Calculated properties

Formula	Space group	Theory	Cell parameter a [Å]	c [Å]	Mass density [g/cc]	⟨dNN⟩ [Å]	Minimum atomic pair distance r_min [Å]
Pd2BaGe	P6_3/mmc	DFT (r2SCAN)	4.396	11.26	7.450	2.768	2.586